Calculated properties

Compound; Space group; System; Theory; Remark; Result
InGa5AsSb5; #156; under uniaxial strain of +1.2% in the [0001] direction; DFT (r2SCAN); -; "ΔE vs. the undeformed cell 1.300 meV per atom; applied uniaxial stress (σ > 0 for tension) 1.239 GPa"
orthorhombic tridymite (SiO2); C2221; +5.4% shear strain between [001] and [100]; N12; -; "ΔE vs. the undeformed cell 3.888 meV per atom; shearing stress (τ) 1.866 GPa"
In2SbAs; #115; under uniaxial strain of +1% in the [110] direction; DFT (LDA); -; "ΔE vs. the undeformed cell 0.311 meV per atom; applied uniaxial stress (σ > 0 for tension) 0.385 GPa"
Ru2Nb2C3; C2/m; -1% biaxial strain in the (010) plane; PET-OMat-S (machine-learned potential); -; "ΔE vs. the undeformed cell 2.597 meV per atom; direction-averaged in-plane stress σip (positive for tension) -3.332 GPa"
cesium sodium scandium chloride double perovskite; #225; +2% biaxial (001) strain at constant perpendicular cell length; DFT (PBEsol); -; "ΔE vs. the undeformed cell 3.524 meV per atom; direction-averaged in-plane stress σip (positive for tension) 0.932 GPa"
rhombohedral LaGaO3; R-3c; +3.6% shear strain between [0001] and [1-100]; PET-MAD-S 1.6 (machine-learned potential); -; "ΔE vs. the undeformed cell 3.347 meV per atom; shearing stress (τ) 2.679 GPa"
Cd7ZnSeTe7; #160; +2% isotropic strain within the (0001) plane; Stillinger-Weber (force field); -; "ΔE vs. the undeformed cell 6.903 meV per atom; direction-averaged in-plane stress σip (positive for tension) 1.675 GPa"
pyrochlore indium disilicate; -; +2% biaxial (001) strain at constant perpendicular cell length; GAM; -; "ΔE vs. the undeformed cell 11.19 meV per atom; direction-averaged in-plane stress σip (positive for tension) 9.420 GPa"
K2LaNb5O15; P4/mbm; -2.4% biaxial strain in the (001) plane; DFT (r2SCAN); -; "ΔE vs. the undeformed cell 18.11 meV per atom; direction-averaged in-plane stress σip (positive for tension) -9.223 GPa"
InAl3S4; P63mc; +3% biaxial strain in the (0001) plane; rev-vdW-DF2; doubtful: two programs disagree under rev-vdW-DF2; ΔE vs. the undeformed cell 14.49 meV per atom
HfZrNi8As4; #65; +2% isotropic strain within the (100) plane; MACE-MPA-0 (machine-learned potential); -; "ΔE vs. the undeformed cell 8.324 meV per atom; direction-averaged in-plane stress σip (positive for tension) 4.802 GPa"
Nb7Mo; P4/mmm; -1.5% biaxial strain in the (110) plane; GFN1-xTB (tight binding); -; "ΔE vs. the undeformed cell 4.732 meV per atom; direction-averaged in-plane stress σip (positive for tension) -3.050 GPa"
TlSe-type InGaSe2; -; +3.6% biaxial (001) strain at constant perpendicular cell length; PET-OMat-S (machine-learned potential); -; "ΔE vs. the undeformed cell 9.550 meV per atom; direction-averaged in-plane stress σip (positive for tension) 1.445 GPa"
AgC2N3 (silver dicyanamide); #62; +3% isotropic strain within the (001) plane; SevenNet-l3i5 (machine-learned potential); doubtful: it relaxed to a cell whose proportions differ from the given one's by over 8%; "ΔE vs. the undeformed cell 1.706 meV per atom; direction-averaged in-plane stress σip (positive for tension) 0.543 GPa"
Sn4GeS4Se6; P3m1; +2.4% uniaxial strain along [0001]; rev-vdW-DF2; -; "ΔE vs. the undeformed cell 0.808 meV per atom; applied uniaxial stress (σ > 0 for tension) 0.532 GPa"
Pb3SnSe2Te2; P4/mmm; +1.5% uniaxial strain along [110]; GFN1-xTB (tight binding); -; "ΔE vs. the undeformed cell 5.679 meV per atom; applied uniaxial stress (σ > 0 for tension) 4.348 GPa"
IrGa2O6; Pnnm; -1% uniaxial strain along [100]; MACE-MPA-0 (machine-learned potential); -; "ΔE vs. the undeformed cell 0.135 meV per atom; applied uniaxial stress (σ > 0 for tension) -0.385 GPa"
TiPtS2Se2; #164; -1.5% isotropic strain within the (11-20) plane; optB88-vdW; -; "ΔE vs. the undeformed cell 2.688 meV per atom; direction-averaged in-plane stress σip (positive for tension) -1.395 GPa"
InAl4As4Sb; #160; +1% biaxial (0001) strain at constant perpendicular cell length; GFN1-xTB (tight binding); -; "ΔE vs. the undeformed cell 1.975 meV per atom; direction-averaged in-plane stress σip (positive for tension) 1.355 GPa"
B2 PdAl; Pm-3m; +1.6% biaxial strain in the (001) plane; DFT (r2SCAN); doubtful: the k-mesh, or the interpolation on it, may be too coarse; "ΔE vs. the undeformed cell 1.745 meV per atom; direction-averaged in-plane stress σip (positive for tension) 1.941 GPa"
PdN2F14; #87; +3% isotropic strain within the (001) plane; PET-OMAD-S+D3(BJ) (machine-learned potential); -; "ΔE vs. the undeformed cell 1.350 meV per atom; direction-averaged in-plane stress σip (positive for tension) 0.496 GPa"
BaZnSb2; #129; +2.4% isotropic strain within the (001) plane; DFT (PBEsol); -; "ΔE vs. the undeformed cell 9.089 meV per atom; direction-averaged in-plane stress σip (positive for tension) 2.011 GPa"
VZrCN; #160; under uniaxial strain of -0.5% in the [0001] direction; SevenNet-l3i5 (machine-learned potential); -; "ΔE vs. the undeformed cell 0.298 meV per atom; applied uniaxial stress (σ > 0 for tension) -1.805 GPa"
RuCo5Cu2; #71; [001], [100] shear strain component = +4.5%; MACE-MPA-0 (machine-learned potential); -; "ΔE vs. the undeformed cell 9.106 meV per atom; shearing stress (τ) 5.565 GPa"